DFT results

Ir(i) in beta-trisilicon tetranitride (charge -1, atom: Ir with 4 N at 2.15 to 2.78 Å and 4 Si at 2.29 to 2.72 Å, part of the defect) was studied in PBEsol ΔSCF on r²SCAN geometries (remark: such values missed their lab check, which had only other elements; the frozen core may make Ir's shifts too large), where its ΔEB(Ir 4f) relative to Ir_i (q = -3) equals 1.08 eV.
Within HSE06 ΔSCF on r²SCAN geometries, Ir(i) in monoclinic hafnium(IV) oxide (charge -1, atom: Ir with 4 O at 2.00 to 2.55 Å and 5 Hf at 2.59 to 2.80 Å, part of the defect) (remark: such values missed their lab check, which had only other elements; the frozen core may make Ir's shifts too large) is found to have an Ir 4f core-level binding energy shift relative to substitutional Ir on the Hf site in charge state -1 of -3.16 eV.